First-principles data

At the optB88-vdW//r2SCAN+rVV10 level, tetrakis(dimethylamido)hafnium adsorbed on a full inhibitor layer of (dimethylamino)trimethylsilane (bound by SiMe3(NMe2) → SiC3H9* + C2H6N*; 0.8 per nm²) on bare amorphous HfO₂ substrate (cell footprint 1.19 nm²) (remark: not checked against measurements; one patch of a glass that a learned potential made) shows a molecular adsorption energy (negative if bound) of -1.94 eV. At the transition-state theory on rev-vdW-DF2//r2SCAN+rVV10 level, MoO2Cl2 adsorbed on a full inhibitor layer of butylamine (bound by BuNH2 → C4H10N* + ½ H2; 5.6 per nm²), less one molecule per cell, on pristine (100) surface of TiN (cell footprint 1.78 nm²) (remark: not checked against measurements; with estimated vibrations) shows a Arrhenius activation energy of molecular desorption (400 °C) of 4.15 eV, a log10 of the rate constant of molecular desorption in s⁻¹ (250 °C) of -20.9, a log10 of the rate constant of molecular desorption in s⁻¹ (400 °C) of -12.0 and a log10 of the rate constant of molecular desorption in s⁻¹ (550 °C) of -6.3.